First-principles data

## thallium-doped SiGe (F-43m) with a dopant concentration of 3.7×10²⁰ atoms/cm³ (1.56% of the germanium replaced), non-SOC calculation, ordered alloy host at its undoped r2SCAN lattice constants, periodic neutral impurity array
r2SCAN results
remark: not checked against measurements
dopant-induced VB edge shift (host-core reference): 0.132 eV
VBM spectral weight: 84 %
projection of the VBM state onto Tl: 5.7 %
doping-induced conduction band edge shift (aligned at the host cores): 0.027 eV
fraction of spectral weight preserved at the conduction band edge: 99 %
Tl character of the CBM: 0.6 %